Computed values

Compound & Case & Functional & Remark & Result \\
\hline
amorphous SiO2 with 4.1 OH per 100 Å² of surface & tris(acetylacetonato)ruthenium adsorbed on a full inhibitor layer of bis(dimethylamino)dimethylsilane (bound by SiMe2(NMe2)2 + H* → SiC4H12N* + C2H7N; 2.1 per nm²), less one molecule per cell,, 1.45 nm² cell, gas at 10 Pa & transition-state theory on optB88-vdW//r²SCAN+rVV10 & not checked against measurements; one patch of a glass that a learned potential made; the reference layer relaxed to a lower form; the slab has a lower form; with estimated vibrations & log10(θ) at adsorption-desorption equilibrium for the intact molecule, 250 °C, reactions ignored -0.2 \\
bare W(110) & MoO2Cl2 adsorbed on a full inhibitor layer of pyridine (bound by pyridine → C5H4N* + ½ H2; 4.7 per nm²), 1.48 nm² cell, gas at 10 Pa & transition-state theory on r²SCAN+rVV10 & not checked against measurements; it binds more strongly between the inhibitors; the adsorbed precursor is ionized, so this holds only at about one per cell; with estimated vibrations & log10(θ) at adsorption-desorption equilibrium for the intact molecule, 400 °C, reactions ignored -5.8 \\
pristine Ru(0001) & HfCl4 adsorbed on a full inhibitor layer of diethyl disulfide (bound by Et2S2 → 2 C2H5S*; 2.5 per nm²), 1.57 nm² cell, gas at 10 Pa & transition-state theory on r²SCAN+rVV10 & not checked against measurements; it binds more strongly between the inhibitors; rates may be too high at low temperature; the inhibitors move aside, over an unknown barrier; with estimated vibrations & log10(θ) at adsorption-desorption equilibrium for the intact molecule, 250 °C, reactions ignored -6.1 \\
pristine Cu(111) & trimethoxy(phenyl)silane adsorbed, 1.48 nm² cell, gas at 10 Pa & transition-state theory on rev-vdW-DF2//r²SCAN+rVV10 & this method missed its lab check on desorption & log10(θ) at adsorption-desorption equilibrium for the intact molecule, 250 °C, reactions ignored -7.3 \\
a-Si3N4 with an areal density of 4.3 per nm² for NH2 and 4.3 per nm² for NH & (2,4-dimethylpentadienyl)(ethylcyclopentadienyl)ruthenium adsorbed on a full inhibitor layer of acetylacetone (enol) (bound by Hacac + NH2* → C5H7O2* + NH3; 3.4 per nm²), 1.16 nm² cell, gas at 10 Pa & transition-state theory on rev-vdW-DF2//r²SCAN+rVV10 & not checked against measurements; one patch of a glass that a learned potential made; the slab has a lower form; with estimated vibrations & log10(θ) at adsorption-desorption equilibrium for the intact molecule, 250 °C, reactions ignored -9.6 \\
bare TiN(100) & MoO2Cl2 adsorbed on a full inhibitor layer of 1,3-dimethylimidazol-2-ylidene (bound by IMe → C5H7N2* + ½ H2; 3.4 per nm²), 1.78 nm² cell, gas at 10 Pa & transition-state theory on rev-vdW-DF2//r²SCAN+rVV10 & not checked against measurements; its electronic state is in doubt; with estimated vibrations & log10(θ) at adsorption-desorption equilibrium for the intact molecule, 400 °C, reactions ignored 0.0 \\
bare Mo(110) & pentanenitrile adsorbed, 1.12 nm² cell, gas at 10 Pa & transition-state theory on optB88-vdW//r²SCAN+rVV10 & not checked against measurements & log10(θ) at adsorption-desorption equilibrium for the intact molecule, 250 °C, reactions ignored 0.0 \\
amorphous TiO2 with 4.1 OH per 100 Å² of surface & trimethoxy(propyl)silane adsorbed, 1.46 nm² cell, gas at 10 Pa & transition-state theory on HSE06-D3(BJ)//r²SCAN+rVV10 & not checked against measurements; one patch of a glass that a learned potential made & log10(θ) at adsorption-desorption equilibrium for the intact molecule, 250 °C, reactions ignored -2.9 \\
amorphous HfO2 with 6.7 OH per 100 Å² of surface & HfI4 adsorbed on a full inhibitor layer of ethanol (bound by EtOH + OH* → C2H5O* + H2O; 5.9 per nm²), 1.19 nm² cell, gas at 10 Pa & transition-state theory on r²SCAN+rVV10 & not checked against measurements; one patch of a glass that a learned potential made; with estimated vibrations & log10(θ) at adsorption-desorption equilibrium for the intact molecule, 250 °C, reactions ignored -8.3 \\
amorphous Al2O3 with 7.2 OH per 100 Å² of surface & MoOCl4 adsorbed on a full inhibitor layer of bis(dimethylamino)dimethylsilane (bound by SiMe2(NMe2)2 + H* → SiC4H12N* + C2H7N; 1.8 per nm²), less one molecule per cell,, 1.11 nm² cell, gas at 10 Pa & transition-state theory on optB88-vdW//r²SCAN+rVV10 & not checked against measurements; one patch of a glass that a learned potential made; the slab has a lower form; with estimated vibrations & log10(θ) at adsorption-desorption equilibrium for the intact molecule, 400 °C, reactions ignored -6.0 \\